First-principles data

Compound	Symmetry	Case	Method	Remark	Result	experiment
WGeSiO₆	P2, monoclinic	-	PBE	-	theoretical energy gap 0.64 eV	-
AlBNP	P3m1, trigonal	-	PW91	-	average volume per atom 11.6 Å³/atom	-
GeSiC₂	P3m1, trigonal	biaxially strained by +1% in the (0001) plane	GW (G0W0 from PBEsol)	-	theoretical energy gap 2.47 eV	-
δ-SnAu	-	uniaxial strain ∥ [112̄0]: +1%	r2SCAN	-	c 5.599 angstrom; density ρ 11.37 g/cm³; average nearest-neighbor distance ⟨dNN⟩ 2.839 angstrom; shortest Au–neighbor distance in the first coordination shell 2.800 angstrom; longest Au–neighbour distance in the first coordination sphere 2.882 angstrom; average strain perpendicular to the loading direction -0.456 %	unstrained SnAu (NiAs type, P63/mmc): a = 4.32, c = 5.53 Å, density = 11.6 g/cm³
AlRu₂Ta	P4/mmm, tetragonal	-	PBE	-	density of electronic states g(E) within roughly 0.2 eV on either side of the Fermi level 0.240 states/eV per atom; ⟨vF⟩ 4.531 10⁵ m/s	-
MnW	R3̄m, rhombohedral	-	MACE-MPA-0 (machine-learned potential)	not the ground state	heat of formation 0.34 eV per atom	-
SnNbTe4	P-6m2	at 4 GPa	r2SCAN+rVV10	-	theoretical energy gap 0.00 eV	-
Zr₃La₄O₁₂	R3̄, rhombohedral	sheared by +1.5% between the [112̄0] and [0001] axes	PBEsol	-	average nearest-neighbor distance ⟨dNN⟩ 2.137 angstrom; shortest La–neighbor distance in the first coordination shell 2.387 angstrom; longest La–neighbour distance in the first coordination sphere 2.551 angstrom	-
HfSiO₄	P2, monoclinic	-	PBEsol0	-	theoretical smallest direct gap 7.127 eV	-
Al₂Nb₃Ti₃C₄	P3̄m1, trigonal	biaxially strained by -1% in the (0001) plane	rSCAN	-	average volume per atom 13.0 Å³/atom	-
BiCuH₄	Cmmm, orthorhombic	under 4 GPa	rev-vdW-DF2	-	lattice parameter a 6.142 angstrom; b 6.805 angstrom; c 3.038 angstrom; density ρ 7.233 g/cm³; average nearest-neighbor distance ⟨dNN⟩ 1.750 angstrom	-
Bi₄AlGa₃	R3m, rhombohedral	constrained to the Ga₃AlSb₄ lattice	PBE	doubtful	density of electronic states g(E) within roughly 0.2 eV on either side of the Fermi level 0.042 states/eV per atom	-
YInAl2N4	C2/m	-	PBEsol	-	heat of formation -0.98 eV per atom	-
Ge₂SbGaTe₅	P3m1, trigonal	biaxially strained by +0.75% in the (0001) plane	rev-vdW-DF2	-	density of electronic states g(E) within roughly 0.2 eV on either side of the Fermi level 0.279 states/eV per atom; strain energy 0.583 meV atom⁻¹; mean biaxial stress (tension positive) 0.483 GPa	-
InGaPAs	R3m	+3.6% biaxial strain in the (0001) plane	r2SCAN	-	theoretical smallest direct gap 0.346 eV	-
Pt₄GeSi₃	Cmc2₁, orthorhombic	biaxially strained by -0.5% in the (001) plane	r2SCAN	-	lattice parameter a 7.242 angstrom; b 11.96 angstrom; c 5.679 angstrom; density ρ 12.66 g/cm³; average nearest-neighbor distance ⟨dNN⟩ 2.428 angstrom; shortest Pt–neighbor distance in the first coordination shell 2.413 angstrom	-